When Ru2AlGe in P4/mmm is calculated with DFT (r2SCAN) (remark: doubtful: the cell and its end members may not have kept one structure), the energy of mixing from RuAl and RuGe in the Pm-3m structure is -50.43 meV/atom.